[r2SCAN+rVV10] P63/mmc AuSn(10-10) on I-42m Cu2HgGeS4(001) (remark: this method failed a lab check: work of separation): interface separation energy = 0.61 J/m²
[r2SCAN+rVV10] MgAu(111)/strontium tungstate (001) interface (remark: this method failed a lab check: work of separation): interface separation energy = 0.94 J/m²